First-principles data

With HSE06 ΔSCF on r2SCAN+rVV10 geometries, we obtain for a C atom (bonded to 3 H and C) of intact adsorbed EtSH on dried amorphous SiO2, with strained, exposed Si and 1.4 free OH per nm² (coverage 0.69 per nm²) (remark: its lab check passed, but had no case like this; one small patch, and a learned potential made the glass; the surface is metastable, as it has a lower form; at best metastable, as a reacted form is lower) a C 1s core-electron binding energy (CEBE) from the adsorbate-free substrate's vacuum level on a scale anchored to one measured line of 291.36 eV.